| Crystal | Space group | System | Functional | Result |
|---|---|---|---|---|
| Ni3Fe5AlCr3O15N | Cm | - | r²SCANh | r2SCANh band gap 2.19 eV; r²SCANh direct–fundamental gap difference 0.22 eV |
| intermetallic Mn2Be | I4/mcm | (301)-oriented surface | r²SCAN | work function Φ 4.10 eV |
| Ge2S5 | C2 | no spin | r²SCAN+rVV10 | ρ 3.11 g/cm3; energy of cohesion 3.67 eV/atom |
| lithium lanthanum vanadium oxide Li2LaV2O6 | P4/mmm | (001)-oriented surface | r²SCAN | surface energy σ 1.00 J/m^2 |